Compound; Space group; Case; Method; Energy of formation [eV per atom]; observed
antiperovskite Sr3PbO; -; -; r2SCAN; -1.67; -
BaEu2SiO5; I4/mcm; -; r2SCAN; -3.18; -
BaCo2Ga6Al3; P6/mmm; -; r2SCAN; -0.39; -
TiTeO4; C2/c; -; r2SCAN+D4; -2.13; -
2H-CdI2; -; -; optB86b-vdW; -0.57; formation enthalpy = -203 kJ/mol, or -0.701 eV/atom (CdI2 type)
monoclinic Y2WO6; -; -; HSE06; -3.13; formation enthalpy = -2929 kJ/mol
HfS2; Pca21; -; r2SCAN+rVV10; -1.69; -
In2S; P-3m1; -; r2SCAN+rVV10; -0.39; -
MgAl2Se4; R-3m; -; r2SCAN+rVV10; -1.13; -
Ca3O(OH)4; R-3m; -; r2SCAN+rVV10; -2.25; -
RaHBr; P-6m2; -; r2SCAN; -1.51; -
Hg3SnF6; Pnnm; ISPIN = 1; r2SCAN; -1.94; -